First-principles data

* Na4Sn2Si3O12 (R-3c): DFT (r2SCAN) rms displacement at 298 K (O, c) 0.104 Å, rms displacement at 298 K (O, perpendicular to c) 0.108 Å
* AgCuVO4 (No. 62): DFT (r2SCAN) rms displacement at 298 K (Ag, a) 0.132 Å, rms displacement at 298 K (Ag, b) 0.112 Å, rms displacement at 298 K (Ag, c) 0.099 Å, rms displacement at 298 K (Cu, a) 0.096 Å, rms displacement at 298 K (Cu, b) 0.103 Å, rms displacement at 298 K (Cu, c) 0.105 Å
* HoMn6Sn6 (No. 191): DFT (r2SCAN) rms displacement at 298 K (Ho, c) 0.102 Å, rms displacement at 298 K (Ho, perpendicular to c) 0.089 Å, rms displacement at 298 K (Mn, c) 0.083 Å, rms displacement at 298 K (Mn, perpendicular to c) 0.087 Å, rms displacement at 298 K (Sn, c) 0.077 Å, rms displacement at 298 K (Sn, perpendicular to c) 0.092 Å
* magnesium hexafluoroantimonate (MgSb2F12) (No. 2): r2SCAN+rVV10 rms displacement at 298 K (Mg, a) 0.101 Å, rms displacement at 298 K (Mg, b) 0.094 Å, rms displacement at 298 K (Mg, c) 0.109 Å, rms displacement at 298 K (Sb, a) 0.097 Å, rms displacement at 298 K (Sb, b) 0.091 Å, rms displacement at 298 K (Sb, c) 0.100 Å
* scandium trifluoride (ScF3) (No. 167): DFT (r2SCAN) rms displacement at 298 K (Sc, c) 0.083 Å, rms displacement at 298 K (Sc, perpendicular to c) 0.083 Å, rms displacement at 298 K (F, c) 0.148 Å, rms displacement at 298 K (F, perpendicular to c) 0.142 Å
* ordered CaSe0.25S0.75 (No. 13): DFT (r2SCAN) rms displacement at 298 K (S, a) 0.088 Å, rms displacement at 298 K (S, b) 0.088 Å, rms displacement at 298 K (S, c) 0.088 Å
* AgNiF6 (No. 14): r2SCAN+U rms displacement at 298 K (Ag, a) 0.079 Å, rms displacement at 298 K (Ag, b) 0.077 Å, rms displacement at 298 K (Ag, c) 0.077 Å, rms displacement at 298 K (Ni, a) 0.077 Å, rms displacement at 298 K (Ni, b) 0.074 Å, rms displacement at 298 K (Ni, c) 0.079 Å
* In2MoSbO8 (No. 65): r2SCAN+U rms displacement at 298 K (Sb, a) 0.051 Å, rms displacement at 298 K (Sb, b) 0.062 Å, rms displacement at 298 K (Sb, c) 0.052 Å, rms displacement at 298 K (O, a) 0.076 Å, rms displacement at 298 K (O, b) 0.088 Å, rms displacement at 298 K (O, c) 0.066 Å
* Ba2WO5 (No. 62): DFT (r2SCAN) rms displacement at 298 K (O, a) 0.107 Å, rms displacement at 298 K (O, b) 0.106 Å, rms displacement at 298 K (O, c) 0.100 Å
* cobalt hydroxychloride (Co2(OH)3Cl) (No. 12): r2SCAN+U rms displacement at 298 K (Co, a) 0.096 Å, rms displacement at 298 K (Co, b) 0.095 Å, rms displacement at 298 K (Co, c) 0.096 Å, rms displacement at 298 K (O, a) 0.102 Å, rms displacement at 298 K (O, b) 0.097 Å, rms displacement at 298 K (O, c) 0.101 Å
* Ruddlesden-Popper strontium orthotitanate (No. 139): DFT (r2SCAN) rms displacement at 298 K (Sr, c) 0.066 Å, rms displacement at 298 K (Sr, perpendicular to c) 0.085 Å, rms displacement at 298 K (Ti, c) 0.072 Å, rms displacement at 298 K (Ti, perpendicular to c) 0.058 Å, rms displacement at 298 K (O, c) 0.081 Å, rms displacement at 298 K (O, perpendicular to c) 0.089 Å
* NiAl2GeO6 (R3): r2SCAN+U rms displacement at 298 K (O, c) 0.063 Å, rms displacement at 298 K (O, perpendicular to c) 0.059 Å
* Mg2PtSi (No. 194): DFT (r2SCAN) rms displacement at 298 K (Mg, c) 0.085 Å, rms displacement at 298 K (Mg, perpendicular to c) 0.097 Å, rms displacement at 298 K (Pt, c) 0.073 Å, rms displacement at 298 K (Pt, perpendicular to c) 0.068 Å, rms displacement at 298 K (Si, c) 0.115 Å, rms displacement at 298 K (Si, perpendicular to c) 0.068 Å
* orthorhombic Y2TiO5 (No. 62): DFT (r2SCAN) rms displacement at 298 K (Y, a) 0.066 Å, rms displacement at 298 K (Y, b) 0.061 Å, rms displacement at 298 K (Y, c) 0.065 Å, rms displacement at 298 K (Ti, a) 0.058 Å, rms displacement at 298 K (Ti, b) 0.060 Å, rms displacement at 298 K (Ti, c) 0.059 Å
* Na5Sn2 (No. 166): DFT (r2SCAN) rms displacement at 298 K (Na, c) 0.229 Å, rms displacement at 298 K (Na, perpendicular to c) 0.202 Å, rms displacement at 298 K (Sn, c) 0.142 Å, rms displacement at 298 K (Sn, perpendicular to c) 0.154 Å
* BaVO3Cl (No. 62): DFT (r2SCAN) rms displacement at 298 K (Ba, a) 0.101 Å, rms displacement at 298 K (Ba, b) 0.110 Å, rms displacement at 298 K (Ba, c) 0.103 Å, rms displacement at 298 K (V, a) 0.089 Å, rms displacement at 298 K (V, b) 0.069 Å, rms displacement at 298 K (V, c) 0.090 Å
* GaZrMoO6 (No. 102): r2SCAN+U rms displacement at 298 K (Ga, c) 0.062 Å, rms displacement at 298 K (Ga, perpendicular to c) 0.071 Å, rms displacement at 298 K (Zr, c) 0.066 Å, rms displacement at 298 K (Zr, perpendicular to c) 0.079 Å, rms displacement at 298 K (Mo, c) 0.057 Å, rms displacement at 298 K (Mo, perpendicular to c) 0.061 Å
* Ba2MgP2 (Ibam): r2SCAN+rVV10 rms displacement at 298 K (Ba, a) 0.127 Å, rms displacement at 298 K (Ba, b) 0.111 Å, rms displacement at 298 K (Ba, c) 0.116 Å, rms displacement at 298 K (Mg, a) 0.105 Å, rms displacement at 298 K (Mg, b) 0.117 Å, rms displacement at 298 K (Mg, c) 0.100 Å
* Ba2OTe (No. 63): r2SCAN+rVV10 rms displacement at 298 K (Ba, a) 0.109 Å, rms displacement at 298 K (Ba, b) 0.116 Å, rms displacement at 298 K (Ba, c) 0.136 Å, rms displacement at 298 K (O, a) 0.111 Å, rms displacement at 298 K (O, b) 0.114 Å, rms displacement at 298 K (O, c) 0.119 Å
* Mn2Si(P2O7)2 (No. 15): r2SCAN+U rms displacement at 298 K (Mn, a) 0.087 Å, rms displacement at 298 K (Mn, b) 0.090 Å, rms displacement at 298 K (Mn, c) 0.094 Å, rms displacement at 298 K (Si, a) 0.065 Å, rms displacement at 298 K (Si, b) 0.079 Å, rms displacement at 298 K (Si, c) 0.067 Å
* DySBr (No. 59): r2SCAN+rVV10 rms displacement at 298 K (Dy, a) 0.091 Å, rms displacement at 298 K (Dy, b) 0.088 Å, rms displacement at 298 K (Dy, c) 0.134 Å, rms displacement at 298 K (S, a) 0.102 Å, rms displacement at 298 K (S, b) 0.080 Å, rms displacement at 298 K (S, c) 0.133 Å
* Cs2Mn(SO4)2·6H2O (No. 14): r2SCAN+U rms displacement at 298 K (Cs, a) 0.169 Å, rms displacement at 298 K (Cs, b) 0.168 Å, rms displacement at 298 K (Cs, c) 0.169 Å, rms displacement at 298 K (Mn, a) 0.143 Å, rms displacement at 298 K (Mn, b) 0.142 Å, rms displacement at 298 K (Mn, c) 0.134 Å
* CuMnTeO6 (P42nm): r2SCAN+U rms displacement at 298 K (Cu, c) 0.056 Å, rms displacement at 298 K (Cu, perpendicular to c) 0.067 Å, rms displacement at 298 K (Mn, c) 0.054 Å, rms displacement at 298 K (Mn, perpendicular to c) 0.060 Å, rms displacement at 298 K (Te, c) 0.050 Å, rms displacement at 298 K (Te, perpendicular to c) 0.055 Å
* beta-germanium diselenide (No. 14): r2SCAN+rVV10 rms displacement at 298 K (Ge, a) 0.133 Å, rms displacement at 298 K (Ge, b) 0.120 Å, rms displacement at 298 K (Ge, c) 0.169 Å, rms displacement at 298 K (Se, a) 0.167 Å, rms displacement at 298 K (Se, b) 0.152 Å, rms displacement at 298 K (Se, c) 0.182 Å
* CaVP2O7 (No. 2): r2SCAN+U rms displacement at 298 K (Ca, a) 0.112 Å, rms displacement at 298 K (Ca, b) 0.083 Å, rms displacement at 298 K (Ca, c) 0.102 Å, rms displacement at 298 K (V, a) 0.073 Å, rms displacement at 298 K (V, b) 0.072 Å, rms displacement at 298 K (V, c) 0.069 Å
* Sr6CdZr(BO3)6 (No. 148): DFT (r2SCAN) rms displacement at 298 K (Sr, c) 0.090 Å, rms displacement at 298 K (Sr, perpendicular to c) 0.093 Å, rms displacement at 298 K (Cd, c) 0.081 Å, rms displacement at 298 K (Cd, perpendicular to c) 0.086 Å, rms displacement at 298 K (Zr, c) 0.064 Å, rms displacement at 298 K (Zr, perpendicular to c) 0.071 Å
* Ba3SbBO3 (No. 194): r2SCAN+rVV10 rms displacement at 298 K (O, c) 0.132 Å, rms displacement at 298 K (O, perpendicular to c) 0.088 Å
* MgCoF6 (No. 148): r2SCAN+U rms displacement at 298 K (Mg, c) 0.084 Å, rms displacement at 298 K (Mg, perpendicular to c) 0.087 Å, rms displacement at 298 K (Co, c) 0.070 Å, rms displacement at 298 K (Co, perpendicular to c) 0.074 Å, rms displacement at 298 K (F, c) 0.105 Å, rms displacement at 298 K (F, perpendicular to c) 0.103 Å
* MgCoCr4O8 (No. 119): r2SCAN+U rms displacement at 298 K (O, c) 0.068 Å, rms displacement at 298 K (O, perpendicular to c) 0.067 Å
* MgNiMn3O8 (No. 166): r2SCAN+U rms displacement at 298 K (O, c) 0.074 Å, rms displacement at 298 K (O, perpendicular to c) 0.066 Å
* ordered Mg0.5Zn0.5S (No. 122): DFT (r2SCAN) rms displacement at 298 K (Mg, c) 0.108 Å, rms displacement at 298 K (Mg, perpendicular to c) 0.106 Å, rms displacement at 298 K (Zn, c) 0.105 Å, rms displacement at 298 K (Zn, perpendicular to c) 0.108 Å, rms displacement at 298 K (S, c) 0.097 Å, rms displacement at 298 K (S, perpendicular to c) 0.097 Å
* ZrPdGe (No. 62): DFT (r2SCAN) rms displacement at 298 K (Zr, a) 0.063 Å, rms displacement at 298 K (Zr, b) 0.069 Å, rms displacement at 298 K (Zr, c) 0.065 Å, rms displacement at 298 K (Pd, a) 0.074 Å, rms displacement at 298 K (Pd, b) 0.072 Å, rms displacement at 298 K (Pd, c) 0.069 Å